[PBE] LaCuZn (Pnma): computed bandgap = 0.00 eV
[HSE06] NaLi4AuO4 (C2/m): computed bandgap = 3.74 eV
[r2SCAN] K3TcO2F3 (P4/mmm): computed bandgap = 0.68 eV
[r2SCAN] TaCo2IrH (P4/mmm): computed bandgap = 0.00 eV